rMGGAC run on BaAs2O4 (space group R-3m) finished: harmonic mean of the directional hole effective masses = 1.007 m₀
r2SCAN run on Ta2TiSi2C5 (space group P3m1) (remark: without LO-TO splitting) finished: maximum zone-center phonon frequency (no LO-TO splitting) = 777 cm^-1
r2SCAN run on Rb4HCl3 (space group Cmmm), pressurized to 8 GPa finished: longest H bond length in the first coordination shell = 2.819 Å, ΔV/V = -24.29 %
PBEsol run on half-Heusler PdScSb, +1.5% (001) biaxial strain, out-of-plane dimension fixed finished: strain energy Es = 6.708 meV/atom, mean in-plane stress σ∥ (positive = tensile) = 3.459 GPa